Computed values

Task: estimate the LDA result for the WTaN2 (11-20) surface in P3m1 (film 6.0 angstroms in thickness).
Answer: vacuum work function 4.17 eV